Compound, Space group, Theory, Result
BeZnGe₂As₄, "I-42m, No. 121", hybrid DFT (HSE06), energy of formation -0.22 eV/atom
pyrophyllite dehydroxylate (Al₂Si₄O₁₁), -, r²SCAN+rVV10, exfoliation energy 15.0 meV/Å²